Simulation summary

compound, space group, case, theory, result
TaLuO4, Cmc21, -, MACE-MPA-0 (machine-learned potential), ΔEf -3.39 eV atom⁻¹
ordered Si0.75Ge0.25C, Amm2, at 12 GPa, HSE06 hybrid DFT, mean atomic volume 10.5 Å³/atom